First-principles data

Titanium substituting for niobium (Ti<sub>Nb</sub>) (14-fold site) in MoW<sub>7</sub>Nb<sub>2</sub>Ta<sub>2</sub> (P3m1, no. 156) (site fraction 1/6) was studied in hybrid DFT (HSE06), where its substitution energy E<sub>sub</sub> equals 0.2 eV.
Hydrogen substituting for oxygen (H<sub>O</sub>) (6-fold site) in Nb<sub>2</sub>SrBa<sub>3</sub>O<sub>9</sub> (P-3m1, no. 164) (site fraction 1/18) was studied in mBEEF (remark: doubtful: it includes the strain energy of another functional's geometry), where its substitution energy E<sub>sub</sub> equals 5.3 eV.
Within DFT (r2SCAN), the (110) CdPb<sub>4</sub>S<sub>5</sub> surface (I4, no. 79) (12.9 Å thick) is found to have an electron affinity χ of 3.0 eV.
Within PET-OMat-S (machine-learned potential), a neutral In-on-Mg antisite (13-fold site) in Mg6ZnIn2 (P-62m) (27-atom cell, from the pure elements) is found to have a defect formation enthalpy ΔH<sub>f</sub> of 0.3 eV.